[HSE] interstitial hydrogen close to the interface of m-HfO2(001) with amorphous SiO2, 6.3 Å into the amorphous SiO2 from interface 1, bonded to 1 O at charge +1, bonded to 1 Si at charge -1 (remark: one site in one model; a metastable level; its depth differs with its charge; this method missed its lab check; includes rebonding): E_opt(-1→0) above the valence-band top of monoclinic HfO2 = 0.72 eV, reorganization energy in the final charge state, q = -1 → 0 = 2.58 eV, ΔQ (0/-1) = 8.6 amu^½ Å